DFT results

hexafluoroacetylacetone (enol) adsorbed on bare amorphous InGaZnO4, coverage 0.86 per nm², intact; HSE06-D3//r²SCAN+rVV10 (remark: not checked against measurements; one small patch, and a learned potential made the glass; at best metastable, as a reacted form is lower in r2SCAN+rVV10; a bond of the surface opens); adsorption energy (negative if bound): -2.20 eV
Mo(C6H6)2 adsorbed on amorphous Si3N4 with 4.3 NH2 and 4.3 NH per nm², coverage 0.86 per nm², intact; rev-vdW-DF2//r²SCAN+rVV10 (remark: not checked against measurements; one small patch, and a learned potential made the glass; the surface is metastable, as it has a lower form); adsorption energy (negative if bound): -0.70 eV